Calculated properties

Formula, System, Theory, Remark, Result
a-InGaZnO (In:Ga:Zn = 1:3:6), "O atom (neighbours Ga at 1.82 Å (which has 4 O), Zn at 2.00 Å (5 O), In at 2.19 Å (5 O); 2.64 Å from the defect) at an O vacancy (charge +1; the missing O was bonded to 1 Ga and 2 Zn; nearest metals Zn at 1.7 Å, Ga at 1.7 Å, Zn at 2.3 Å, Zn at 2.6 Å and Ga at 3.3 Å)", r2SCAN, a learned potential made the glass; this form is never the stable one in HSE06, s-orbital spin population in the atom's PAW sphere 0.004 electrons; p-projected spin density integrated over the atomic PAW sphere 0.050 electrons
non-crystalline InGaZnO4, "In atom (neighbours O at 2.08, 2.08, 2.09, 2.12 and 2.28 Å; nearest metal Ga at 3.00 Å; 2.53 Å from the defect) at an O vacancy holding two H (charge +1; as two H on metals; the missing O was bonded to 3 In and 1 Zn; nearest metals Zn at 1.7 Å, In at 2.3 Å, In at 2.3 Å, In at 2.5 Å and Zn at 3.0 Å)", LAK on r²SCAN geometries, a learned potential made the glass; the structure isn't a minimum in HSE06; this form is never the stable one in HSE06, s-orbital spin population in the atom's PAW sphere -0.001 electrons; p-projected spin density integrated over the atomic PAW sphere -0.001 electrons; d-projected spin population within the atomic PAW sphere 0.001 electrons
a-InGaZnO (In:Ga:Zn = 2:3:1), "O atom (neighbours Ga at 1.87 Å (which has 3 O), Ga at 1.89 Å (4 O), Ga at 1.91 Å (4 O); 3.02 Å from the defect) at an O vacancy (charge +1; the missing O was bonded to 1 In and 2 Ga; nearest metals Ga at 1.7 Å, In at 2.1 Å, Ga at 2.6 Å, Ga at 2.6 Å and Ga at 3.4 Å)", HSE06 on r²SCAN geometries, a learned potential made the glass; this form is never the stable one in HSE06, s-orbital spin population in the atom's PAW sphere 0.007 electrons; p-projected spin density integrated over the atomic PAW sphere 0.030 electrons
amorphous In-Ga oxide (In:Ga = 3:1), "In atom (neighbours O at 2.06, 2.06, 2.20, 2.22, 2.37 and 2.58 Å; nearest metal Ga at 3.05 Å; 4.5 Å from the defect) at an O vacancy (charge +1; the missing O was bonded to 3 In and 1 Ga; nearest metals Ga at 1.7 Å, In at 1.9 Å, In at 2.4 Å, In at 3.2 Å and Ga at 3.4 Å)", HSE06 on r²SCAN geometries, a learned potential made the glass; it may ionize in a larger cell; this form is never the stable one in HSE06, s-orbital spin population in the atom's PAW sphere 0.006 electrons; p-projected spin density integrated over the atomic PAW sphere 0.003 electrons; d-projected spin population within the atomic PAW sphere 0.002 electrons
amorphous GaZnO_x (Ga/Zn = 5/1), "H atom (no metal; nearest O at 2.62 and 2.70 Å; H at 0.746 Å) at an O vacancy holding two H (charge +1; as H2; the missing O was bonded to 3 Ga; nearest metals Ga at 1.7 Å, Ga at 2.6 Å, Ga at 2.8 Å, Ga at 2.9 Å and Ga at 3.4 Å)", HSE06 on r²SCAN geometries, a learned potential made the glass; this form is never the stable one in HSE06, s-orbital spin population in the atom's PAW sphere 0.003 electrons
amorphous GaZnO_x (Ga/Zn = 1/5), "Zn atom (neighbours O at 1.94, 1.96, 1.99 and 2.11 Å; nearest metal Zn at 2.89 Å; 3.43 Å from the defect) at interstitial H (charge 0; as H on metal; nearest metals Zn at 1.7 Å, Zn at 1.7 Å, Ga at 2.9 Å, Zn at 3.0 Å and Zn at 3.1 Å)", HSE06 on r²SCAN geometries, a learned potential made the glass; the structure isn't a minimum in HSE06; this form is never the stable one in HSE06, s-orbital spin population in the atom's PAW sphere -0.002 electrons; p-projected spin density integrated over the atomic PAW sphere -0.001 electrons; d-projected spin population within the atomic PAW sphere 0.005 electrons
non-crystalline Ga2O3, "Ga atom (neighbours O at 1.87, 1.93 and 1.96 Å; nearest metal Ga at 3.16 Å; 1.71 Å from the defect) with the most spin in its sphere at an O vacancy (charge +1; the missing O was bonded to 3 Ga; nearest metals Ga at 1.7 Å, Ga at 2.5 Å, Ga at 2.6 Å, Ga at 3.6 Å and Ga at 3.6 Å)", r2SCAN, a learned potential made the glass; this form is never the stable one in HSE06, s-orbital spin population in the atom's PAW sphere 0.222 electrons; p-projected spin density integrated over the atomic PAW sphere 0.126 electrons; d-projected spin population within the atomic PAW sphere 0.000 electrons
a-InGaZnO (In:Ga:Zn = 2:1:1), "In atom (neighbours O at 2.08, 2.12, 2.12, 2.18 and 2.26 Å; nearest metal In at 3.17 Å; 6.64 Å from the defect) at an O vacancy holding one H (charge 0; as H on metal; the missing O was bonded to 3 In and 1 Ga; nearest metals In at 1.8 Å, In at 2.4 Å, Ga at 2.5 Å, In at 3.5 Å and In at 3.6 Å)", LAK on r²SCAN geometries, a learned potential made the glass; this form is never the stable one in HSE06, s-orbital spin population in the atom's PAW sphere 0.004 electrons; p-projected spin density integrated over the atomic PAW sphere 0.002 electrons; d-projected spin population within the atomic PAW sphere 0.001 electrons
amorphous Ga-Zn oxide (Ga:Zn = 2:1), "Ga atom (neighbours O at 1.79, 1.82, 1.86 and 1.88 Å; nearest metal Ga at 3.10 Å; 4.55 Å from the defect) at an O vacancy (charge +1; the missing O was bonded to 2 Ga and 2 Zn; nearest metals Ga at 1.8 Å, Zn at 2.1 Å, Ga at 2.4 Å, Zn at 2.5 Å and Ga at 3.4 Å)", HSE06 on r²SCAN geometries, a learned potential made the glass; this form is never the stable one in HSE06, s-orbital spin population in the atom's PAW sphere 0.003 electrons; p-projected spin density integrated over the atomic PAW sphere 0.003 electrons; d-projected spin population within the atomic PAW sphere 0.001 electrons
amorphous GaZnO_x (Ga/Zn = 1/2), "Zn atom (neighbours O at 1.98, 1.98, 2.02 and 2.36 Å; nearest metal Zn at 2.81 Å; 1.38 Å from the defect) at an O vacancy (charge +1; the missing O was bonded to 1 Ga and 2 Zn; nearest metals Zn at 1.4 Å, Ga at 1.8 Å, Zn at 3.0 Å, Zn at 3.3 Å and Ga at 3.4 Å)", HSE06 on r²SCAN geometries, a learned potential made the glass; this form is never the stable one in HSE06, s-orbital spin population in the atom's PAW sphere 0.017 electrons; p-projected spin density integrated over the atomic PAW sphere 0.025 electrons; d-projected spin population within the atomic PAW sphere 0.018 electrons
amorphous GaZnO_x (Ga/Zn = 1/1), "Ga atom (neighbours O at 1.82, 1.83, 1.84 and 2.10 Å; nearest metal Ga at 2.83 Å; 2.32 Å from the defect) at an O vacancy (charge +1; the missing O was bonded to 3 Ga; nearest metals Ga at 1.9 Å, Ga at 2.3 Å, Zn at 2.8 Å, Ga at 3.0 Å and Zn at 3.4 Å)", LAK on r²SCAN geometries, a learned potential made the glass; this form is never the stable one in HSE06, s-orbital spin population in the atom's PAW sphere 0.002 electrons; p-projected spin density integrated over the atomic PAW sphere 0.002 electrons; d-projected spin population within the atomic PAW sphere 0.002 electrons
a-InGaZnO (In:Ga:Zn = 3:1:2), "O atom (neighbours Zn at 2.06 Å (which has 4 O), In at 2.09 Å (6 O), In at 2.22 Å (5 O), In at 2.29 Å (7 O); 3.32 Å from the defect) at an O vacancy (charge +1; the missing O was bonded to 1 In and 2 Zn; nearest metals In at 2.0 Å, Zn at 2.1 Å, Zn at 2.2 Å, In at 3.3 Å and Ga at 3.5 Å)", r2SCAN, a learned potential made the glass; this form is never the stable one in HSE06, s-orbital spin population in the atom's PAW sphere 0.003 electrons; p-projected spin density integrated over the atomic PAW sphere 0.041 electrons